We ran DD-r²SCANH on Al3BC in P6_3/mmc, No. 194 and found that its excess of the smallest direct bandgap over the fundamental bandgap at the DD-r2SCANH level is 1.31 eV.
We ran r²SCAN+U on CuTi2O5 in C2/c, No. 15 and found that its magnetization M is 0.00 μB per atom.